- AgCuF6 [R-3], Au substituting for Cu, 1 in 4: HSE06 theoretical maximum bandgap in the neighbourhood of the Fermi energy 0.931 eV, theoretical energy of the lowest unoccupied state relative to the highest occupied state 0.000 eV, net μ_spin per cell 2 Bohr magnetons, largest on-site spin moment 1.129 Bohr magnetons
- orthorhombic ordered Ga0.75Al0.25As0.875Sb0.125 [Pmm2, No. 25], point defect V_Al^×, 32-atom simulation cell: HSE06 (remark: doubtful) theoretical maximum bandgap in the neighbourhood of the Fermi energy 0.952 eV, net μ_spin per cell 0.500 Bohr magnetons, largest on-site spin moment 0.099 Bohr magnetons
- monoclinic strontium dialuminate [C2/c, No. 15], point defect Se_Al (site 1 of 2), 1-in-8 replacement: HSE06 theoretical maximum bandgap in the neighbourhood of the Fermi energy 2.013 eV, theoretical energy of the lowest unoccupied state relative to the highest occupied state 2.013 eV, net μ_spin per cell 1 Bohr magnetons; vs expt.: SrAl4O7 (C2/c): optical gap = 5.11 eV (powder, doped with 15% Dy3+, combustion synthesis, UV absorption)
- triclinic bismuth tetratitanate [P-1, No. 2]: HSE06 theoretical maximum bandgap in the neighbourhood of the Fermi energy 3.569 eV, theoretical energy of the lowest unoccupied state relative to the highest occupied state 3.569 eV; vs expt.: Bi2Ti4O11 (monoclinic, C2/c): optical gap = 3.24 eV (powder, UV-Vis diffuse reflectance)